Computed values

compound & space group & theory & formation energy [eV per atom] \\
\hline
Y2Ni3Al & P63/mmc & r²SCAN & -0.47 \\
MgZr$_{6}$Sn & P$\bar{6}$m2 & r²SCAN & -0.19 \\
Ba$_{3}$RhAu & P2$_{1}$/m & r²SCAN & -0.41 \\
ZrGeF$_{6}$ & Cmme & r²SCAN+rVV10 & -3.35 \\
C$_{7}$H$_{10}$Cl$_{2}$F$_{6}$N$_{3}$O$_{4}$P$_{3}$ & P2$_{1}$ & r²SCAN+rVV10 & -0.86 \\
Ba$_{13}$Sn$_{8}$Si$_{6}$As$_{22}$ & I$\bar{4}$2m & r²SCAN+rVV10 & -0.86 \\
Ag$_{2}$PbSnBr$_{6}$ & R$\bar{3}$ & r²SCAN+rVV10 & -0.70 \\
Y$_{5}$Br$_{8}$ & C2/m & r²SCAN+rVV10 & -1.75 \\
Sb4O7 & P-1 & r²SCAN & -1.41 \\
Pt$_{5}$InTe & P4/mmm & r²SCAN & -0.28 \\
Cm4O3Br4 & Pmm2 & r²SCAN+rVV10 & -2.77 \\
UY2Tl2S6 & C2/m, No. 12 & r²SCAN+rVV10 & -1.72 \\
BaLaRh$_{2}$Sb$_{2}$ & P$\bar{3}$m1 & r²SCAN+rVV10 & -0.93 \\
CoAl$_{2}$Si$_{2}$ & C2/m & r²SCAN & -0.21 \\
Ni$_{2}$CrS$_{4}$ & Imma & r²SCAN & -0.67 \\
CaAlGe & P$\bar{6}$m2 & r²SCAN & -0.52 \\
CdC$_{10}$N$_{2}$H$_{8}$Br$_{2}$ & Cmmm & r²SCAN+rVV10 & -0.14 \\
SrCoAuP & P4/nmm & r²SCAN & -0.77 \\
SrCoO$_{3}$ & Cmc2$_{1}$ & r²SCAN+U & -1.89 \\
BaSc(BO$_{3}$)$_{2}$ & R$\bar{3}$ & r²SCAN & -2.92 \\
CoPt$_{2}$Cu & R$\bar{3}$m & r²SCAN & -0.11 \\
Ba$_{3}$SrMg$_{3}$ & Cmmm & r²SCAN & -0.01 \\
C$_{12}$H$_{12}$Br$_{6}$N$_{6}$Re & P$\bar{1}$ & r²SCAN+rVV10 & -0.10 \\
Pd$_{13}$Ga$_{2}$ & P$\bar{1}$ & r²SCAN & -0.26 \\
AgCu2I4 & P-42m & r²SCAN+rVV10 & -0.20 \\
NH$_{4}$(HF)$_{4}$F & I4$_{1}$/a & r²SCAN+rVV10 & -1.41 \\
La7Cu3 & P63mc & r²SCAN & -0.09 \\
Mg$_{10}$Zn$_{3}$Ga$_{3}$ & P$\bar{6}$2m & r²SCAN & -0.10 \\
UCoSn & P$\bar{6}$2m & r²SCAN & -0.21 \\
AuNpI$_{5}$ & C2/c & r²SCAN+rVV10 & -0.75 \\
Rh$_{4}$Ir$_{5}$ & I4/mmm & r²SCAN & -0.02 \\
Ba$_{2}$ZnF$_{7}$ & C2/c & r²SCAN & -3.23 \\